DFT results

At the r²SCAN level, In$_{15}$SnO$_{24}$ [No. 5] (remark: metallic, and in good metals electrons carry most of the heat) shows a bulk over shear modulus of 2.69, a longitudinal sound speed of 5.97 km/s, a transverse sound speed of 2.98 km/s, a mean sound speed of 3.34 km/s, a Debye temperature of 421 K and a minimum lattice thermal conductivity of 1.2 W/(m K). At the r²SCAN level, Zr$_2$ZnSi$_2$ [No. 12] shows a mean Bader charge (Zr) of 1.35 e, a mean Bader charge (Zn) of -0.38 e and a mean Bader charge (Si) of -1.16 e.